Computed values

Within SOGGA, Zn substituting for Si (site 1 of 2) in alpha-Si3N4 (P31c) (1 in 12) is found to have a substitution energy of 6.57 eV. Within PET-OMat-S (machine-learned potential), HfZr₂Fe₂Co₇ (No. 5) is found to have a formation energy of -0.26 eV/atom. Within PET-OMat-S (machine-learned potential), the Ta₂Ti₃C₅(0 1 0) surface (No. 71) (slab thickness = 8.7 Å) is found to have a surface energy of 1.46 J/m2. Within HSE06 hybrid DFT, a neutral germanium-site vacancy (V(Ge)) in BaInAuGe₂ (No. 107) (periodic cell with 25 atoms) is found to have a density of states within about 0.4 eV of the Fermi level of 0.355 states/eV per atom. the TiNb(0 0 1) surface (No. 129) (slab thickness = 6.4 Å) was studied in DFT (PBEsol), where its density of states within about 0.2 eV of the Fermi level equals 1.175 states/eV per atom. Within HSEsol, the (100) surface of MgAg2SiS4 (I-42m) (8.2 Å film) is found to have an ionization energy of 6.29 eV. Co₄Ge₆SnSi (No. 8) was studied in PET-OMat-S (machine-learned potential), where its bulk modulus equals 122 GPa. Within HSE06 hybrid DFT, Y substituting for La in LaRu2AlO6 (Pmn21) (1 in 4) is found to have a substitution energy of -0.61 eV. HfCdGa₂ (No. 12) was studied in MVS, where its density of states within about 0.4 eV of the Fermi level equals 0.284 states/eV per atom. Sr3Au4Al2 (C2/m) was studied in HISS, where its computed band gap equals 0.00 eV. the CsNa₂F₃(0 1 0) surface (No. 71) (slab thickness = 11.4 Å) was studied in DFT (PBEsol), where its surface energy equals 0.28 J/m2. The (001) surface of LaSbO4 (C2/c) (10.2 Å film) was studied in r2SCAN meta-GGA, where its electron affinity equals 3.23 eV. Within DFT (PBEsol), Cs₂LiIrBr₆ (No. 164) is found to have an elastic constant C33 of 22.65 GPa, an elastic constant C44 of 2.43 GPa and a Poisson's ratio (Hill average) of 0.287. Rh₆Ni₅ (No. 2) was studied in DFT (PBEsol), where its density of states within about 0.4 eV of the Fermi level equals 1.676 states/eV per atom, its spin polarisation near the Fermi level equals -4.92 % and its largest spin moment on one atom equals 0.342 μB. Within MACE-MPA-0 (machine-learned potential), CaY₂O₄ (No. 63) is found to have a formation energy of -3.46 eV/atom. Within DFT (PBEsol), the Mg₃SnSe₄(1 0 0) surface (No. 121) (slab thickness = 9.2 Å) is found to have a work function of 5.09 eV.